compound; space group; functional; result
α-Li2Te2O5; -; r2SCAN+rVV10; "in-plane electron effective mass 4.3 m_0; electron DOS effective mass 3.3 m_0; effective DOS Nc (T = 300 K) 1.5e+20 cm^-3; energy of the next conduction band above the lowest one 0.03 eV; valence-band hole effective mass 5.2 m_0; hole effective mass parallel to the layers 3.7 m_0"
IrSeI; C2/m, monoclinic; r2SCAN+rVV10; "in-plane electron effective mass 0.37 m_0; electron DOS effective mass 0.97 m_0; effective DOS Nc (T = 300 K) 2.4e+19 cm^-3; energy of the next conduction band above the lowest one 0.23 eV; valence-band hole effective mass 0.90 m_0; hole effective mass parallel to the layers 0.78 m_0"
VSbSe4; C2/m; r2SCAN+rVV10; "in-plane electron effective mass 0.40 m_0; electron DOS effective mass 1.5 m_0; effective DOS Nc (T = 300 K) 4.8e+19 cm^-3; gap to the next-higher conduction band in the same spin channel 0.20 eV; valence-band hole effective mass 0.47 m_0; hole effective mass parallel to the layers 2.0 m_0"
Er(IO3)3·2H2O; P-1, triclinic; r2SCAN+rVV10; "in-plane electron effective mass 2.9 m_0; electron DOS effective mass 4.9 m_0; effective DOS Nc (T = 300 K) 2.8e+20 cm^-3; energy of the next conduction band above the lowest one 0.22 eV; valence-band hole effective mass 7.4 m_0; hole effective mass parallel to the layers 7.8 m_0"
LiPH2Se2; C2/m; r2SCAN+rVV10; "in-plane electron effective mass 0.39 m_0; electron DOS effective mass 0.63 m_0; effective DOS Nc (T = 300 K) 1.3e+19 cm^-3; energy of the next conduction band above the lowest one 1.12 eV; valence-band hole effective mass 0.99 m_0; hole effective mass parallel to the layers 0.78 m_0"
GaAl2Te3; C2/m, monoclinic; r2SCAN+rVV10; "in-plane electron effective mass 0.44 m_0; electron DOS effective mass 1.1 m_0; effective DOS Nc (T = 300 K) 2.8e+19 cm^-3; energy of the next conduction band above the lowest one 0.00 eV; valence-band hole effective mass 0.85 m_0; hole effective mass parallel to the layers 1.1 m_0"
C14H8N6Ni2; C2/c, monoclinic; r2SCAN+rVV10; "in-plane electron effective mass 2.4 m_0; electron DOS effective mass 2.6 m_0; effective DOS Nc (T = 300 K) 1.1e+20 cm^-3; gap to the next-higher conduction band in the same spin channel 0.05 eV; energy of the opposite-spin conduction band minimum above the CBM 0.04 eV; valence-band hole effective mass 39 m_0"
AgTiPS5; P-1, triclinic; r2SCAN+rVV10; "in-plane electron effective mass 1.9 m_0; electron DOS effective mass 3.2 m_0; effective DOS Nc (T = 300 K) 1.4e+20 cm^-3; energy of the next conduction band above the lowest one 0.01 eV; valence-band hole effective mass 4.8 m_0; hole effective mass parallel to the layers 5.7 m_0"
ThSn2F8; C2/m, monoclinic; r2SCAN+rVV10; "in-plane electron effective mass 0.94 m_0; electron DOS effective mass 1.6 m_0; effective DOS Nc (T = 300 K) 4.8e+19 cm^-3; energy of the next conduction band above the lowest one 0.33 eV; valence-band hole effective mass 4.5 m_0; hole effective mass parallel to the layers 4.0 m_0"
RaBi2O4; C2/m, monoclinic; r2SCAN+rVV10; "in-plane electron effective mass 0.37 m_0; electron DOS effective mass 1.1 m_0; effective DOS Nc (T = 300 K) 2.8e+19 cm^-3; energy of the next conduction band above the lowest one 0.43 eV; valence-band hole effective mass 2.1 m_0; hole effective mass parallel to the layers 2.0 m_0"
CaN2I2; C2/m, monoclinic; r2SCAN+rVV10; "in-plane electron effective mass 0.64 m_0; electron DOS effective mass 2.2 m_0; effective DOS Nc (T = 300 K) 8e+19 cm^-3; energy of the next conduction band above the lowest one 0.76 eV; valence-band hole effective mass 1.3 m_0; hole effective mass parallel to the layers 0.89 m_0"
TlNbOCl4; C2, monoclinic; r2SCAN+rVV10; "in-plane electron effective mass 0.91 m_0; electron DOS effective mass 3.7 m_0; effective DOS Nc (T = 300 K) 1.8e+20 cm^-3; energy of the next conduction band above the lowest one 1.90 eV; valence-band hole effective mass 0.83 m_0; hole effective mass parallel to the layers 0.62 m_0"